DFT results

rhombohedral lithium tungsten oxide (Li₂WO₄) (space group No. 148) | r2SCAN | enthalpy of formation: -2.42 eV per atom [observed: formation enthalpy = -1604 kJ/mol (trigonal)]
orthorhombic gadolinium manganite (GdMnO₃) (space group No. 62) | r2SCANh | net magnetization: 0.60 μB per atom